Formula & Symmetry & System & Functional & Remark & Result \\
\hline
V_N–2H complex near the Al$_2$O$_3$/GaN(0001) interface & - & 6.2 Å into the GaN from its (000$\bar{1}$) nitrogen-face interface with Al$_2$O$_3$ (interface 2) & HSE & one site in one model; this method missed its lab check & defect transition level (+1/-1) above E$_V$ of GaN 3.20 eV \\
V_O defect in the interface region of Al$_2$SiO$_5$ on GaN(0001) & - & d = 3.7 Å into a-Al$_2$SiO$_5$ from interface 2 (GaN N face (000$\bar{1}$) / Al$_2$SiO$_5$), site bonded to 1×Al + 1×Si & HSE & one site in one model & net spin magnetic moment in charge state +1 1 μ_B; shortest Si-Al distance across the vacancy in charge state +1 4.49 Å; Hirshfeld spin population of the most spin-polarized atom, Si, charge state +1 0.61 μ_B \\
perovskite CaTiO$_3$ with 6 Ca replaced by Pb in a supercell of 8 formula units & - & disorder represented by one SQS, zero external stress, Pmm2 space group, a ≤ b ≤ c in pseudocubic notation & DFT-LDA & not checked against measurements; functionals give different forms of the perovskite cell; one mode may be slightly unstable & unit cell parameter a 3.822 Å; b-axis lattice constant 3.830 Å; c lattice parameter 4.062 Å; unit-cell volume per formula unit (V/Z) 59.46 Å³; mean angle subtended at a shared anion by adjacent octahedral cations 164.1 deg \\
hydrogenated amorphous silicon, with 10% H (modelled as H12Si108) & - & reaction Si-H + CH3OH → Si-OCH3 + H2 of one molecule with one Si-H bond, lowest found in a search over such bonds & r2SCAN on r2SCAN+rVV10 geometries & barely checked against measurements; a learned potential made the glass; some cells of the glass have a lower form; probably about 0.2 eV too low, to judge by coupled cluster on molecules & relative TS energy ΔE$_{TS}$ (w.r.t. the gas-phase reactant and guest-free glass) 1.56 eV \\
rupture of the Si–H bond in SiH$_3$-H by hydrolysis in aqueous medium with H$_3$PO$_4$ as promoter & - & extra explicit H2O: 3, etchant: 1 mol/L, pathway: direct, no adduct & B3LYP-D4/C-PCM & this method missed its lab check & free-energy increase ΔG at 25 °C between the two states identified by ωB97M-V as setting the barrier 131.0 kJ mol⁻¹ \\
amorphous indium gallium zinc oxide with an atomic ratio of In:Ga:Zn = 3:1:1 & - & O atom (bonded to 1 In and 2 Ga; 2.83 Å from the defect) at an O vacancy (charge +2; the missing O was bonded to 3 In and 1 Zn; nearest metals Zn at 2.1 Å, In at 2.3 Å, In at 2.4 Å, In at 2.6 Å and Ga at 3.8 Å) & r²SCAN & not checked against measurements; a learned potential made the glass; without the cell's charged background, about 0.2 eV higher per unit of positive charge; with the core hole its sign may differ & O 1s XPS binding energy shift (initial-state approximation) referenced to the mean of all O sites in the defect-free film 1.17 eV; initial-state O 1s core-level binding energy shift relative to the same atom in the defect-free structure 0.39 eV \\
β-phase Si$_3$N$_4$ (0001) surface functionalized with fluorine at 6.0 atoms/nm² and NH at 6.0 groups/nm² & - & etch step (*N)SiF3 + HCl(g) → *NH + SiClF3(g) (HCl breaking the last Si-N back bond; once the site has reacted with 2 HF), 1.50 nm² surface cell & HSE06-D3(BJ)//r2SCAN+rVV10 with a ωB97M-V cluster correction & not checked against measurements & initial-state adsorption energy E$_{ad}$ (negative for binding) -0.29 eV; overall reaction energy (isolated reactants to isolated products) -0.22 eV; adsorbed product complex energy with respect to the isolated reactants -0.54 eV; desorption energy of the gas-phase product 0.33 eV \\
free-standing rhombohedral (R3) HfO$_2$(111) slab with 5 cation layers & - & orientation indexed to a 5.1 × 5.1 × 5.1 Å cell, 1 HF taken up at each surface in every 44 Å² lateral cell, face naming from the as-cut polarization & LDA on r2SCAN+rVV10 geometries & not checked against measurements & energy of the parent bulk crystal relative to the bulk monoclinic (P21/c) phase 182.9 meV per cation \\
O$_3$ on α-cristobalite SiO$_2$(101) with 4.9 Si-H/nm² & - & coverage 0.61 per nm², reacted: split into OH (with H from the surface, on Si) and O2H (with H from the surface, on Si), 1 O-O bond opened & r2SCAN+rVV10 & not checked against measurements; other products may be lower & reactive chemisorption energy, gas-phase reference (negative = exothermic) -7.85 eV \\
parallel-plate capacitor of wurtzite-type Al$_{0.67}$Sc$_{0.33}$N(0001) with both Pt(111) plates grounded & - & 8 cation planes thick, ordered alloy with zigzag chains of the rarer cation, fcc Pt strained to fit the film, single domain, with 1/3 O added for each outermost cation at its top interface, at the top electrode & RPBE on r2SCAN+rVV10 geometries & the same calculation in r2SCAN+rVV10 missed its lab check; an interface reacted; includes any change in the interface's bonding & electron barrier change ΔΦ$_n$ upon polarization switching (away from the electrode minus toward it) 0.55 eV \\
CuCl bulk phase & F-43m & etch reaction CuCl(s) + H2(g) → CuH(g) + HCl(g) & r2SCAN+rVV10 & - & overall reaction energy per removed atom 3.69 eV \\
4H-SiC(11$\bar{2}$0) with an adlayer of H & - & reaction Al(CH3)3(g) + H* → Al(CH3)2* + CH4(g) (exchange with a surface group; the two bonds swap partners) at a surface Si atom, 1.07 nm² supercell & HSE06-D3(BJ)//r2SCAN+rVV10 & its k-points omit Γ, so the gap may be too wide & calculated gap between the highest occupied and lowest unoccupied levels of the unreacted thin slab (surface states included) 4.53 eV; highest occupied level of the slab relative to the vacuum level before the reaction -5.99 eV; E$_{LUMO}$ of the slab vs. vacuum (before the step) -1.46 eV; calculated transition-state bandgap of the thin slab with surface states included 4.13 eV; calculated HOMO–LUMO gap of the thin slab after reaction (including surface states, any gaseous by-product removed) 4.06 eV; highest occupied level of the slab relative to the vacuum level after the reaction and removal of any gaseous product -5.77 eV \\
rutile SnO$_2$ & - & Cd$_{\mathrm{Sn}}$, charge -1, spin 1/2, about C2h symmetry, nucleus: O with 2 Sn at 2.01 Å and 1 Cd at 2.16 Å, 3.05 Å from the atom with the most spin, mean of 2 alike & PBEsol on HSE06 geometries & - & ¹⁷O Fermi contact term -14.2 MHz; ¹⁷O dipolar hyperfine coupling T (A∥ = a$_{iso}$ + 2T) -11.4 MHz; C$_Q$(¹⁷O) 6.67 MHz; integrated spin magnetization in the atom's Voronoi volume 0.072 electrons \\
Zn-W codoped zincblende GaN with 25% and 8.33% of the cations replaced, respectively & - & fully relaxed Ga$_{32}$Zn$_{12}$W$_4$N$_{48}$ supercell, one special quasi-random structure & GGA-PBEsol & not checked against measurements & total energy relative to the wurtzite structure -41.4 meV per formula unit \\
amorphous In-Zn-O with In:Zn = 1:2 & - & In atom (bonded to 6 O at 2.09 to 2.30 Å), melt-quench model no. 4, without defects & r2SCAN with semicore states & such values missed their lab check, which had only other elements; a learned potential made the glass & C_Q(¹¹⁵In) -164 MHz \\
amorphous Ga-Zn oxide (Ga:Zn = 2:1) & - & O atom (neighbours Ga at 1.86 Å (which has 4 O), Ga at 1.89 Å (4 O), Ga at 1.90 Å (4 O)), defect-free, quenched sample 8, 1 eV broadening, energy scale calibrated to ZnO's measured peak & r2SCAN with a full core hole & not checked against measurements; a learned potential made the glass & σ$_{peak}$ (O K-edge absorption, 1st of 3 peaks) 1.06 Mb; O K-edge XAS peak cross-section (peak 2 of 3) 1.34 Mb; absolute height of the 3rd of 3 oxygen K-edge absorption peaks 0.41 Mb \\